Computed values

r2SCAN predicts that Hf3FeRh2 (P4/mmm) (-1.2% biaxial strain in the (001) plane) has a DOS within ~0.2 eV of E$_F$ of 0.671 states/eV per atom, a DOS spin polarization near E$_F$ of 22.11 %, a maximum local spin moment of 1.576 μB and a mean biaxial stress (tension positive) of -3.114 GPa.